Computed values

Mg₄SSe₂Te [#160] by DFT (PBEsol) → enthalpy of formation -1.1 eV/atom
ordered Ga₀.₂₅Al₀.₇₅N [#115] by rSCAN → volume per atom 11 Å^3/atom
ScMgNO [#51] by DFT (PBEsol) (remark: without LO-TO splitting) → maximum zone-center phonon frequency (no LO-TO splitting) 573 cm^-1
GaVO4 [P2/c], on the lattice of GaTaO4 by OFR2 → theoretical smallest direct gap 1.516 eV
ordered Sn₀.₅Ge₀.₅P [#122] by WC → density of states N(E) averaged over approximately EF ± 0.2 eV 0.257 states/eV per atom
InCaSrNaBr₆ [#146] by DFT-LDA (remark: doubtful: it relaxed to a cell whose proportions differ from the given one's by over 8%) → hole conductivity effective mass (directional harmonic mean) 2.045 mₑ
Ir₆Hf₃InMg₂ [#71] by HSEsol → volume per atom 16 Å^3/atom
ordered ZnSe₀.₇₅Te₀.₂₅ [#8] by DFT-LDA → volume per atom 23 Å^3/atom
Al3BN2P2 [P-4m2], at 12 GPa by MS2 → volume per atom 12 Å^3/atom
CdNiRhSc [#216] by DFT (PBEsol) (remark: without LO-TO splitting) → maximum zone-center phonon frequency (no LO-TO splitting) 226 cm^-1
Ba3SrAg4Se6 [Cm] by PET-OMAD-S (machine-learned potential) → enthalpy of formation -1.2 eV/atom
ScInS2 [R3m], -3.6% biaxial strain in the (0001) plane, other dimensions held by DFT (PBEsol) → strain energy 23.43 meV atom⁻¹, average in-plane stress (tensile positive) -5.103 GPa
TlAlPAs [Cc] by AFQMC → cohesive energy 3.330 eV/atom
LaSi₂Al₂ [#139] by DFT (r2SCAN) → density of states N(E) averaged over approximately EF ± 0.2 eV 0.473 states/eV per atom, ħω_p (directional average) 5.460 eV, bare in-plane plasma frequency ωp,ab 4.819 eV, Drude plasma energy ħω_p along the c axis 6.557 eV, ρ0λ averaged over transport directions 11.98 10⁻¹⁶ Ω m², basal-plane ρλ 15.17 10⁻¹⁶ Ω m²
GaRbO₂ [#122] by hybrid DFT (HSE06) → theoretical VBM–CBM gap 4.8 eV
Ba₂CN₂Cl₂ [#12] by N12 (remark: without LO-TO splitting) → maximum zone-center phonon frequency (no LO-TO splitting) 2091 cm^-1
TlAsSe2 [R3m] by DFT (PBEsol) (remark: doubtful: the gap is so narrow that the bands may be inverted) → hole conductivity effective mass (directional harmonic mean) 0.306 mₑ
AuMoTi₂ [#225] by MS2 → enthalpy of formation -0.3 eV/atom
In₃Sc₂YS₆ [#12] by r2SCAN+rVV10 → hole conductivity effective mass (directional harmonic mean) 0.288 mₑ
HfAu₂Cs₂Se₃S [#1] by DFT (r2SCAN) → theoretical smallest direct gap 1.714 eV
lithium orthovanadate (Li₃VO₄) [#12] by DFT (PBEsol) → enthalpy of formation -2.3 eV/atom
RhPdMnHf [#216] by PET-OMat-S (machine-learned potential) → lowest optical phonon frequency at Γ (imaginary shown as negative) 113.2 cm^-1
Zn₂Cd₂SrBa [#164] by PET-OMAD-S (machine-learned potential) → enthalpy of formation -0.2 eV/atom
Al₃Au₄ [#139] by DFT (r2SCAN) → volume per atom 16 Å^3/atom